At the scalar-relativistic MP2 level, a two-atom system of uncharged Cr and Zr in free space (lowest electronic state found, unrestricted calculation) (remark: less sure, as one determinant describes the pair poorly; unlike r2SCAN's) shows a net number of unpaired spins (1.6 Å apart) of 0.00. At the scalar-relativistic r²SCAN level, a two-atom system of uncharged Mn and La in free space (lowest electronic state found, unrestricted calculation) shows a net number of unpaired spins (0.3 Å apart) of 2, a net number of unpaired spins (0.35 Å apart) of 2, a net number of unpaired spins (0.5 Å apart) of 2, a net number of unpaired spins (0.6 Å apart) of 2, a net number of unpaired spins (0.7 Å apart) of 0.00 and a net number of unpaired spins (0.8 Å apart) of 0.00. According to scalar-relativistic r²SCAN, an isolated pair of neutral Ba and Tl atoms (lowest electronic state found, spin-unrestricted) has a net number of unpaired spins (0.9 Å apart) of 3, a net number of unpaired spins (1.1 Å apart) of 1, a net number of unpaired spins (1.2 Å apart) of 1, a net number of unpaired spins (1.3 Å apart) of 1, a net number of unpaired spins (1.4 Å apart) of 1 and a net number of unpaired spins (1.5 Å apart) of 1. At the scalar-relativistic r²SCAN level, a two-atom system of uncharged K and Pd in free space (lowest electronic state found, unrestricted calculation) shows a net number of unpaired spins (0.25 Å apart) of 1, a net number of unpaired spins (0.3 Å apart) of 1, a net number of unpaired spins (0.35 Å apart) of 3, a net number of unpaired spins (0.4 Å apart) of 1, a net number of unpaired spins (0.45 Å apart) of 1 and a net number of unpaired spins (0.5 Å apart) of 1. At the scalar-relativistic r²SCAN level, an isolated pair of neutral W and Pb atoms (lowest electronic state found, spin-unrestricted) shows a net number of unpaired spins (1 Å apart) of 0.00, a net number of unpaired spins (1.1 Å apart) of 0.00, a net number of unpaired spins (1.2 Å apart) of 2, a net number of unpaired spins (1.3 Å apart) of 2, a net number of unpaired spins (1.4 Å apart) of 2 and a net number of unpaired spins (1.8 Å apart) of 4. At the scalar-relativistic CCSD(T) level, a two-atom system of uncharged Na and Mn in free space (lowest electronic state found, unrestricted calculation) (remark: unlike r2SCAN's) shows a net number of unpaired spins (0.3 Å apart) of 0.00, a net number of unpaired spins (2 Å apart) of 6, a net number of unpaired spins (2.2 Å apart) of 6 and a net number of unpaired spins (2.4 Å apart) of 6. At the scalar-relativistic Hartree-Fock level, a two-atom system of uncharged As and Mo in free space (lowest electronic state found, unrestricted calculation) (remark: unlike r2SCAN's) shows a net number of unpaired spins (0.35 Å apart) of 3, a net number of unpaired spins (0.4 Å apart) of 3, a net number of unpaired spins (1.2 Å apart) of 3 and a net number of unpaired spins (1.3 Å apart) of 5. According to scalar-relativistic MP2, a two-atom system of uncharged Cr and Ga in free space (lowest electronic state found, unrestricted calculation) (remark: less sure, as one determinant describes the pair poorly; unlike r2SCAN's) has a net number of unpaired spins (1.2 Å apart) of 1. According to scalar-relativistic r²SCAN, a two-atom system of uncharged In and Re in free space (lowest electronic state found, unrestricted calculation) has a net number of unpaired spins (0.4 Å apart) of 4, a net number of unpaired spins (0.45 Å apart) of 2, a net number of unpaired spins (0.7 Å apart) of 0.00, a net number of unpaired spins (0.8 Å apart) of 0.00, a net number of unpaired spins (0.9 Å apart) of 2 and a net number of unpaired spins (1 Å apart) of 2. At the scalar-relativistic ωB97M-V level, an isolated pair of neutral Cs and Ir atoms (lowest electronic state found, spin-unrestricted) (remark: unlike r2SCAN's) shows a net number of unpaired spins (2.2 Å apart) of 0.00. At the scalar-relativistic LDA level, an isolated Hg⁰–Hg⁰ atom pair (lowest electronic state found, unrestricted calculation) (remark: unlike r2SCAN's) shows a net number of unpaired spins (0.5 Å apart) of 2. According to scalar-relativistic r²SCAN, a two-atom system of uncharged Li and Ca in free space (lowest electronic state found, unrestricted calculation) has a net number of unpaired spins (1.3 Å apart) of 3, a net number of unpaired spins (1.4 Å apart) of 3, a net number of unpaired spins (1.5 Å apart) of 3, a net number of unpaired spins (1.6 Å apart) of 3, a net number of unpaired spins (1.8 Å apart) of 1 and a net number of unpaired spins (2.6 Å apart) of 1.